Computed values

1. Sn3Ge3Se3STe2 [Cm]: PBEsol mixing energy relative to Sn3Ge3Se4Te2 and Sn3Ge3S4Te2 in the Cm structure -1.222 meV/atom